Simulation summary

| formula | system | theory | result |
|---|---|---|---|
| gaseous MgI(OH) | name: hydroxoiodomagnesium | ωB97X-D3(BJ) | Mg-I distance 2.510 Å; Mg-O distance 1.754 Å; I-Mg-O angle 180 degrees |
| gaseous MgI(NH2)⁺ | doublet, cation of: amidoiodomagnesium | ωB97X-D3(BJ) | Mg-I distance 2.446 Å; Mg-N distance 2.101 Å; I-Mg-N angle 180 degrees |
| gaseous MgI | name: magnesium monoiodide | ωB97X-D3(BJ) | Mg-I distance 2.543 Å |